First-principles data

[DD-PBE0 on HSE06 geometries] wurtzite GaN in P63mc, In on Ga's site next to a vacancy of N, charge 0, spin 1/2, about Cs symmetry, nucleus: Ga with 3 N at 1.95 Å, with the most spin (remark: the isotropic part lacks core polarization): isotropic hyperfine parameter a(⁶⁹Ga) = 1220 MHz, dipolar hyperfine coupling T(⁶⁹Ga) (A∥ = A_iso + 2T) = 55.4 MHz